{"formula": "Tl₂OHCl", "sg": "P2₁/m", "xc": "HSE06", "theoretical min. direct gap [eV]": 2.94, "theoretical band gap in the presence of spin-orbit coupling [eV]": 2.57, "theoretical E_g^dir (with SOC) [eV]": 2.80}
{"formula": "IrSiS", "sg": "P2₁", "xc": "HSE06", "theoretical min. direct gap [eV]": 1.88, "theoretical band gap in the presence of spin-orbit coupling [eV]": 1.54, "theoretical E_g^dir (with SOC) [eV]": 1.73}
{"formula": "PbNa₃F₇", "sg": "Cm", "xc": "HSE06", "theoretical min. direct gap [eV]": 5.13, "theoretical band gap in the presence of spin-orbit coupling [eV]": 5.03, "theoretical E_g^dir (with SOC) [eV]": 5.16}
{"formula": "NpIn₂RbI₆", "sg": "R3", "xc": "r2SCAN+rVV10", "theoretical min. direct gap [eV]": 1.71, "theoretical band gap in the presence of spin-orbit coupling [eV]": 1.76}
{"formula": "PaGaTl₂Cl₈", "sg": "P2/m", "xc": "HSE06", "theoretical min. direct gap [eV]": 1.97, "theoretical band gap in the presence of spin-orbit coupling [eV]": 1.77, "theoretical E_g^dir (with SOC) [eV]": 1.80}
{"formula": "SnZnAsP", "sg": "I2₁2₁2₁", "xc": "r2SCAN", "theoretical min. direct gap [eV]": 0.76, "theoretical band gap in the presence of spin-orbit coupling [eV]": 0.70}
{"formula": "NpZnKS₃", "sg": "Cmcm", "xc": "HSE06", "theoretical min. direct gap [eV]": 1.78}
{"formula": "K₃Na₃Nb₈O₃₅P₅", "sg": "R32", "xc": "HSE06", "theoretical min. direct gap [eV]": 0.39}
{"formula": "HgSiPH", "sg": "P3m1", "xc": "HSE06", "theoretical min. direct gap [eV]": 2.00, "theoretical band gap in the presence of spin-orbit coupling [eV]": 1.27, "theoretical E_g^dir (with SOC) [eV]": 1.93}
{"formula": "SnK₆Br₈", "sg": "R3̄", "xc": "HSE06", "theoretical min. direct gap [eV]": 4.32, "theoretical band gap in the presence of spin-orbit coupling [eV]": 4.12, "theoretical E_g^dir (with SOC) [eV]": 4.20}
{"formula": "Mo4(P4O13)(PO4)(P2O7)", "sg": "P-1", "xc": "HSE06", "theoretical min. direct gap [eV]": 1.19}
{"formula": "LuBaLiS₃", "sg": "Cmcm", "xc": "HSE06", "theoretical min. direct gap [eV]": 2.90, "theoretical band gap in the presence of spin-orbit coupling [eV]": 2.67}
{"formula": "C₂₀H₂₂Cl₂CuN₂O₂", "sg": "P1̄", "xc": "HSE06", "theoretical min. direct gap [eV]": 2.98}
{"formula": "CsSO3Cl", "sg": "P21/c", "xc": "r2SCAN", "theoretical min. direct gap [eV]": 4.99}
{"formula": "Al₂MnTe₄", "sg": "I4̄2m", "xc": "HSE06", "theoretical min. direct gap [eV]": 2.18, "theoretical band gap in the presence of spin-orbit coupling [eV]": 1.81}
{"formula": "Fe(C₃H₆O)₂(SCN)₂", "sg": "P1̄", "xc": "HSE06", "theoretical min. direct gap [eV]": 2.88}
{"formula": "GaBrCl", "sg": "C2/m", "xc": "HSE06", "theoretical min. direct gap [eV]": 3.99, "theoretical band gap in the presence of spin-orbit coupling [eV]": 3.93}
{"formula": "SnHF₃", "sg": "P2₁/c", "xc": "r2SCAN+rVV10", "theoretical min. direct gap [eV]": 4.39, "theoretical band gap in the presence of spin-orbit coupling [eV]": 4.31}
{"formula": "SnZnAg₂Te₃S", "sg": "Cm", "xc": "HSE06", "theoretical min. direct gap [eV]": 0.46, "theoretical band gap in the presence of spin-orbit coupling [eV]": 0.36, "theoretical E_g^dir (with SOC) [eV]": 0.36}
{"formula": "MgMn₂P₂O₈F₂", "sg": "P1", "xc": "HSE06", "theoretical min. direct gap [eV]": 3.21}
{"formula": "NpYLi₂F₈", "sg": "I4̄", "xc": "HSE06", "theoretical min. direct gap [eV]": 4.07}
{"formula": "Bi₂CaO₄", "sg": "R3m", "xc": "r2SCAN", "theoretical min. direct gap [eV]": 2.38, "theoretical band gap in the presence of spin-orbit coupling [eV]": 1.47}
{"formula": "Sr2Hf3O8", "sg": "C2/m", "xc": "HSE06", "theoretical min. direct gap [eV]": 6.15, "theoretical band gap in the presence of spin-orbit coupling [eV]": 5.95, "theoretical E_g^dir (with SOC) [eV]": 6.13}
{"formula": "GaNiFrF₆", "sg": "Imma", "xc": "HSE06", "theoretical min. direct gap [eV]": 5.81, "theoretical band gap in the presence of spin-orbit coupling [eV]": 5.77}